tetragonal CuNi2AuN (P4/mmm, no. 123) by DFT-r2SCAN -> density of states within about 0.2 eV of the Fermi level 0.475 states/eV per atom, Drude plasma energy (mean over directions) 3.615 eV, Drude plasma energy (in the basal plane) 4.067 eV, Drude plasma energy (along c) 2.473 eV, resistivity times mean free path, ρλ (mean over directions) 13.60 10⁻¹⁶ Ω m², resistivity times mean free path, ρλ (in the basal plane) 11.07 10⁻¹⁶ Ω m²
Zn2ScPd2 (C2/m), on the lattice of Mg2ScPd2 by DFT (LDA) -> density of states within about 0.2 eV of the Fermi level 0.524 states/eV per atom
orthorhombic Sc4P3S (Cmmm, no. 65) by DFT-HSE06 -> density of states within about 0.2 eV of the Fermi level 0.192 states/eV per atom, shear modulus (Hill average) 75.41 GPa, Young's modulus (Hill average) 182.8 GPa, Poisson's ratio (Hill average) 0.212, longitudinal speed of sound in a polycrystal 7.739 km/s, transverse speed of sound in a polycrystal 4.677 km/s
tetragonal LaTiCu2Ga (I-4m2, no. 119), cell parameters taken from LaTiIr2Ga by optB86b-vdW -> density of states within about 0.2 eV of the Fermi level 0.900 states/eV per atom
tetragonal ZrTi2Pd (P4/mmm, no. 123) by PBEsol+SOC -> density of states within about 0.2 eV of the Fermi level 1.007 states/eV per atom, mean Fermi velocity 2.696 10⁵ m/s
tetragonal ZrZn2Ge (I4/mmm, no. 139) by MS-PBEl -> density of states within about 0.2 eV of the Fermi level 0.506 states/eV per atom, mean Fermi velocity 4.912 10⁵ m/s
rhombohedral In3GaN3Sb (R3m, no. 160) by HISS -> density of states within about 0.2 eV of the Fermi level 0.141 states/eV per atom
Ni4AuGa3 (P4/mmm) by OFR2 -> density of states within about 0.2 eV of the Fermi level 0.573 states/eV per atom
monoclinic AgSn2 (C2/m, no. 12) by DFT-PBEsol -> density of states within about 0.2 eV of the Fermi level 0.401 states/eV per atom, Drude plasma energy (mean over directions) 7.150 eV, resistivity times mean free path, ρλ (mean over directions) 10.72 10⁻¹⁶ Ω m²
tetragonal BaRhCoAs2 (I-4m2, no. 119) by r2SCAN+rVV10 -> density of states within about 0.2 eV of the Fermi level 0.769 states/eV per atom
B20 PtAl (P213, no. 198), +2.25% shear deformation between [110] and [001] by DFT-r2SCAN -> density of states within about 0.2 eV of the Fermi level 0.192 states/eV per atom, energy relative to the unstrained cell 1.892 meV/atom, shear stress 1.842 GPa
tetragonal Ni2CuIn (P4/mmm, no. 123) by DFT-HSE06 -> density of states within about 0.2 eV of the Fermi level 0.236 states/eV per atom, mean Fermi velocity 6.702 10⁵ m/s
Hf2PtPd (P4/mmm) by DFT (LDA) -> density of states within about 0.2 eV of the Fermi level 0.861 states/eV per atom, mean Fermi velocity 5.640 10⁵ m/s
orthorhombic TaMo (Imma, no. 74) by optB88-vdW -> density of states within about 0.2 eV of the Fermi level 0.583 states/eV per atom, mean Fermi velocity 6.297 10⁵ m/s
monoclinic Cu2CdSnSeTe3 (Cm, no. 8), -3% strain applied along the [010] axis by DFT-PBEsol -> density of states within about 0.2 eV of the Fermi level 0.074 states/eV per atom, energy relative to the unstrained cell 4.728 meV/atom, uniaxial stress, positive in tension -1.776 GPa
cubic Sr3ZnO (Pm-3m, no. 221) by SCAN -> density of states within about 0.2 eV of the Fermi level 0.911 states/eV per atom
monoclinic Ta4NbW (C2/m, no. 12), biaxial ε∥ = -0.8%, (010) plane by DFT-HSE06 -> density of states within about 0.2 eV of the Fermi level 0.891 states/eV per atom, energy relative to the unstrained cell 2.219 meV/atom, mean in-plane stress, positive in tension -2.523 GPa
cubic Y2ZnIn (Fm-3m, no. 225), (110) plane strained biaxially by +1.5%, remaining dimensions unchanged by vdW-DF-cx -> density of states within about 0.2 eV of the Fermi level 0.758 states/eV per atom, mean Fermi velocity 3.182 10⁵ m/s
tetragonal TaGeSi (I4mm, no. 107) by HISS -> density of states within about 0.2 eV of the Fermi level 0.208 states/eV per atom, mean Fermi velocity 10.16 10⁵ m/s
rock-salt TiN (Fm-3m) by HSEsol -> density of states within about 0.2 eV of the Fermi level 0.327 states/eV per atom, mean Fermi velocity 9.143 10⁵ m/s
orthorhombic Nb2WCN2 (Amm2, no. 38), +3% shear deformation between [010] and [001] by HSE12+SOC -> density of states within about 0.2 eV of the Fermi level 0.050 states/eV per atom, energy relative to the unstrained cell 7.145 meV/atom, shear stress 7.260 GPa
tetragonal Ti2Pd2Au2InAl (P-4m2, no. 115) by optB88-vdW -> density of states within about 0.2 eV of the Fermi level 0.604 states/eV per atom
hexagonal WV2B6 (P6/mmm, no. 191) by DFT (LDA) -> density of states within about 0.2 eV of the Fermi level 0.446 states/eV per atom
tetragonal NiAu4Ag (P4/mmm, no. 123), +3% shear deformation between [100] and [001] by DFT-PBEsol -> density of states within about 0.2 eV of the Fermi level 0.465 states/eV per atom, energy relative to the unstrained cell 2.457 meV/atom, shear stress 1.678 GPa